Calculated properties

[optB86b-vdW] cubic nickelous oxide (remark: not the ground state): spin polarization around the Fermi energy = -14.50 %
[PBEsol] Ga₂Pd₂Ce [P4/nmm]: spin polarization around the Fermi energy = 51.65 %, largest atomic spin magnetic moment = 0.478 Bohr magnetons
[optB86b-vdW] CrZrTi₃N₅ [Cm]: spin polarization around the Fermi energy = 2.37 %, largest atomic spin magnetic moment = 1.775 Bohr magnetons
[LDA] VTi₃O₈ [Cmmm] (remark: doubtful: the average over energy may be far from the value at the Fermi level itself, and can even change the other way): spin polarization around the Fermi energy = 80.14 %
[PBE] AgNi(112̄0) slab [P6̄m2], 9.6 Å thick film (remark: doubtful): spin polarization around the Fermi energy = -61.52 %
[PBE] Cu3Ni, (111) film, about 8 Å thick, with Pt for the outermost Cu: spin polarization around the Fermi energy = -28.74 %, largest atomic spin magnetic moment = 0.307 Bohr magnetons
[PBE] PdNi [Pmmn], (100) surface, 5.4 Å film: spin polarization around the Fermi energy = -82.54 %, largest atomic spin magnetic moment = 0.964 Bohr magnetons
[PBEsol] ZnCeSbO(1 0 0) slab [P4/nmm], 4.1 Å thick film: spin polarization around the Fermi energy = 94.80 %, largest atomic spin magnetic moment = 0.899 Bohr magnetons
[vdW-DF-C09] Al₂AgCo(1 1 0) slab [P4/mmm], 4.0 Å thick film (remark: doubtful): spin polarization around the Fermi energy = -8.06 %
[PW91] full-Heusler AlMn₂V, Ga at the Al position (Ga_Al), Ga doping level: 12.5% (remark: doubtful: the average over energy may be far from the value at the Fermi level itself, and can even change the other way): spin polarization around the Fermi energy = -70.63 %
[PBE] Pt3Au2Cu, (100) film, about 9 Å thick (on the ordered crystal's own axes), with Ni for the outermost Au: spin polarization around the Fermi energy = -44.91 %, largest atomic spin magnetic moment = 0.888 Bohr magnetons
[WC] L12 MnPt₃(1 1 1) slab, 9.1 Å thick film: spin polarization around the Fermi energy = 0.35 %, largest atomic spin magnetic moment = 4.017 Bohr magnetons